Calculated properties

According to ωB97X-D3(BJ), the product complex of the gas-phase ligand exchange RhCl(PF3)2 + Al(C2H5)3 → Rh(C2H5)(PF3)2 + Al(C2H5)2Cl (singlet) has a Rh-Cl distance (bond that the reaction breaks) of 3.74 Å, a Rh-Cl Mayer bond order (bond that the reaction breaks) of 0.00, a Al-C distance (bond that the reaction breaks) of 3.11 Å, a Al-C Mayer bond order (bond that the reaction breaks) of 0.04, a Rh-C distance (bond that the reaction forms) of 2.10 Å and a Rh-C Mayer bond order (bond that the reaction forms) of 0.88. According to LAK on r²SCAN geometries, an O atom (bonded to 3 In and 1 Zn; 3.41 Å from the defect) at interstitial H (charge -1; as a hydroxyl; nearest metals In at 2.6 Å, In at 2.6 Å, In at 2.7 Å, Zn at 2.9 Å and In at 2.9 Å) in amorphous In-Zn oxide (In:Zn = 5:1) (remark: such values missed their lab check; a learned potential made the glass; it may ionize in a larger cell; metals trap two of the electrons, and in HSE06 such forms are almost never as stable as charge +1; includes a lasting rearrangement of the glass) has a quadrupole coupling C_Q of ¹⁷O of 2.73 MHz. According to DFT (r2SCAN), Sc on Al's site next to interstitial H in wurtzite AlN (P63mc) (charge +1) (remark: such values missed their lab check) has an initial-state N 1s binding-energy shift from the perfect crystal (one atom 0.5 Å from the defect's centre) of 1.99 eV, an initial-state N 1s binding-energy shift from the perfect crystal (one atom 2.9 Å from the defect's centre) of 0.88 eV, an initial-state N 1s binding-energy shift from the perfect crystal (mean over 2 atoms 3.0 Å from the defect's centre, the lower in value of 2 sorts there) of 0.33 eV, an initial-state N 1s binding-energy shift from the perfect crystal (one atom 3.0 Å from the defect's centre, the higher in value of 2 sorts there) of 0.45 eV, an initial-state N 1s binding-energy shift from the perfect crystal (mean over 2 atoms 3.1 Å from the defect's centre) of 0.64 eV and an initial-state N 1s binding-energy shift from the perfect crystal (mean over 2 atoms 3.2 Å from the defect's centre) of 0.51 eV. According to HSE06-D3(BJ)//r²SCAN+rVV10, the reaction O-ZnCl* + H2O → O-Zn(OH)* + HCl (co-reactant's ligand exchange; following O-H* + ZnCl2 → O-ZnCl* + HCl; the grafted Zn is bonded to one O and two OH of the surface) on hydroxylated beta-Ga2O3 (010) surface with 5.8 terminal and 5.8 bridging OH groups per square nanometre (1.37 nm² cell) (remark: not checked against measurements; the reference surface relaxed to a lower form) has an adsorption energy before reaction (negative if bound) of -0.76 eV, a reaction energy (from the separated reactants to the separated products) of 1.08 eV, a reaction energy (from the separated reactants to the separated products, at the best site found) of 0.89 eV, a reaction energy (from the separated reactants to the adsorbed products, before desorption) of 0.82 eV and a desorption energy of the gaseous product of 0.26 eV.